Computed values

According to DD-PBE0 on HSE06 geometries, a nearest-neighbor C<sub>O</sub>–Cu<sub>i</sub> pair in α-quartz silica (space group P3<sub>2</sub>21, #154) (charge +1, spin 1, about C1 symmetry, nucleus: Cu with 1 C at 1.90 Å and 3 O at 2.05 to 2.11 Å, part of the defect, 1.9 Å from the atom with the most spin) (remark: transition-metal guests' couplings missed their lab check; the ground state is unsure; much of the isotropic part may be the PAW potential's error; the orbital term is left out, and may be large) has a copper-63 isotropic hyperfine parameter of 126 MHz.

At the DD-PBE0 on HSE06 geometries level, Cu<sub>Hf</sub> in monoclinic ordered Hf<sub>0.5</sub>Zr<sub>0.5</sub>O<sub>2</sub> (space group Pc, #7) (polar orthorhombic phase, Hf and Zr in alternate (001) planes, charge 0, spin 3/2, about C1 symmetry, nucleus: Cu with 6 O at 1.96 to 2.17 Å, part of the defect and with the most spin) (remark: transition-metal guests' couplings missed their lab check; a lower, rearranged state exists; much of the isotropic part may be the PAW potential's error; the orbital term is left out, and may be large) shows a copper-63 isotropic hyperfine parameter of -198 MHz.